Computed values

triclinic K2ScP2S7 (P-1, #2) by r2SCAN+rVV10 -> conduction-band effective mass 2.20 m_0